We ran DFT-r2SCAN on Yb<sub>2</sub>Pd<sub>2</sub>Cd (P4/mbm) and found that its states at the Fermi level is 0.99 per eV per atom.

We ran DFT-r2SCAN on MgZr3Rh2 (P4mm) and found that its volume is 18.9 Å³ per atom.

We ran DFT-r2SCAN on NiPtP (P2<sub>1</sub>/m) and found that its electrons per atom (filled shells, Ni 3d) is 8.8, its band centre from the Fermi level (filled shells, Ni 3d) is -2.38 eV, its electrons per atom (filled shells, Pt 5d) is 8.8, its band centre from the Fermi level (filled shells, Pt 5d) is -4.01 eV, its electrons per atom (filled shells, P 3p) is 3.6 and its band centre from the Fermi level (filled shells, P 3p) is -5.71 eV.

When FrNp<sub>2</sub>F<sub>8</sub> (C2/m) is calculated with r2SCAN+U, the nearest neighbours (Np–F) is 2.33 Å and the nearest neighbours (Fr–F) is 3.05 Å.

We ran DFT-r2SCAN on ThPtIn (P-62m) and found that its interband ε2 (3 eV) is 12 and its interband ε2 (5 eV) is 13.

We ran r2SCAN+rVV10 on BaMnBiF (P4/nmm) and found that its electrons per atom (filled shells, Bi 6p) is 4.5, its band centre from the valence band top (filled shells, Bi 6p) is -1.98 eV, its electrons per atom (filled shells, F 2p) is 5.7 and its band centre from the valence band top (filled shells, F 2p) is -5.97 eV.

We ran DFT-r2SCAN on ordered Mg<sub>0.5</sub>Zn<sub>0.5</sub>Ga (P4/mmm) and found that its electrons per atom (filled shells, Zn 3d) is 10, its band centre from the Fermi level (filled shells, Zn 3d) is -7.77 eV, its electrons per atom (filled shells, Ga 4s) is 1.4, its band centre from the Fermi level (filled shells, Ga 4s) is -6.15 eV, its electrons per atom (filled shells, Ga 4p) is 2.7 and its band centre from the Fermi level (filled shells, Ga 4p) is -3.74 eV.

We ran DFT-r2SCAN on La<sub>2</sub>Mg<sub>16</sub>Sn (R3m) and found that its mean Bader charge (La) is 1.14 e and its mean Bader charge (Sn) is -2.31 e.

We ran DFT-r2SCAN on ordered Mg<sub>2</sub>PtIn<sub>0.5</sub>Ga<sub>0.5</sub> (P-6m2) and found that its states at the Fermi level per eV per atom of its element (Pt 5d) is 0.15, its states at the Fermi level per eV per atom of its element (In 5s) is 0.052, its states at the Fermi level per eV per atom of its element (In 5p) is 0.59, its states at the Fermi level per eV per atom of its element (Ga 4s) is 0.052 and its states at the Fermi level per eV per atom of its element (Ga 4p) is 0.58.

When Rb<sub>4</sub>PtSi<sub>2</sub>O<sub>7</sub> (P-1) is calculated with r2SCAN shifted to the HSE06 gap, the onset of direct absorption at 1 per μm is 5.18 eV, the calculated onset above band gap is 0.92 eV, the onset of direct absorption at 10 per μm is 6.00 eV, the direct absorption at 589 nm is 0.00 per μm and the efficiency of an ideal solar cell 0.5 μm thick by direct absorption is 0.0 %.

When TiNbVW (F-43m) is calculated with DFT-r2SCAN, the mean Bader charge (Ti) is 1.04 e, the mean Bader charge (Nb) is 0.10 e, the mean Bader charge (V) is 0.47 e and the mean Bader charge (W) is -1.61 e.

We ran DFT-r2SCAN on Y<sub>3</sub>Ir<sub>6</sub>P<sub>5</sub> (Pmmn) and found that its plasma frequency is 2.27 eV, its rms Fermi velocity is 3.09 ×10⁵ m/s, its resistivity times mean free path is 31.9 ×10⁻¹⁶ Ω m², its lowest plasma frequency is 0.99 eV, its highest plasma frequency is 2.89 eV and its resistivity times mean free path along best axis is 19.7 ×10⁻¹⁶ Ω m².